According to kinetic Monte Carlo on the mean of r²SCAN and BEEF-vdW, oxygen on Pt_ML/Ru(0001) exposed to 3 L O2 at 350 K has an oxygen surface coverage of 0.00 ML.
According to kinetic Monte Carlo on r²SCAN (our DFT code, runs: 128), oxygen on Pd_ML/Ru(0001) exposed to 1000 L O2 at 550 K has an oxygen surface coverage of 0.005 ML.
At the kinetic Monte Carlo on r²SCAN (our DFT code) level, O/Ru(0001) (30 L O2 at 200 K) shows an oxygen surface coverage of 0.57 ML.
According to kinetic Monte Carlo on the mean of r²SCAN and BEEF-vdW, oxygen on Pt_ML/Ir(111) exposed to 1000 L O2 at 250 K has an oxygen surface coverage of 0.00 ML.
At the kinetic Monte Carlo on PET-MAD (a learned potential) level, O/Ir(111) (100 L O2 at 300 K) shows an oxygen surface coverage of 0.67 ML.
At the kinetic Monte Carlo on PET-MAD (a learned potential) level, oxygen on W(110), after 1000 L of O2 at 350 K shows an oxygen surface coverage of 0.75 ML.
According to kinetic Monte Carlo on PET-MAD (a learned potential), O/Nb(110) (3 L O2 at 350 K) has an oxygen surface coverage of 0.59 ML.
At the kinetic Monte Carlo on r²SCAN (our DFT code) level, oxygen on Pd_ML/Au(111) exposed to 300 L O2 at 300 K shows an oxygen surface coverage of 0.23 ML.
At the kinetic Monte Carlo on BEEF-vdW (Quantum ESPRESSO) level, O/Zr(0001) (1 L O2 at 300 K) shows an oxygen surface coverage of 0.34 ML.